With HSE06@PBE, we obtain for Sn3PtSe8 (C2/m) (+1% biaxial strain in the (001) plane, other dimensions held) a calculated band gap of 0.93 eV. With PBE, we obtain for rock-salt MgO (biaxially strained by -1.2% in the (001) plane) a calculated band gap of 4.61 eV. In the lab, unstrained MgO (Fm-3m) shows a band gap of 7.83 eV.